Computed values

## Ag₅O₉S₂ (I4mm)
r2SCAN results
E_f: -0.8 eV/atom

## As₂Cu₅GaMn₂ (I4/mmm)
r²SCAN+rVV10 results
E_f: -0.2 eV/atom

## BrCa₂Cl₅Cs₂ (I422)
r²SCAN+rVV10 results
E_f: -2.6 eV/atom

## La₂MgO₆Tc (P2₁/c)
r2SCAN results
E_f: -3.1 eV/atom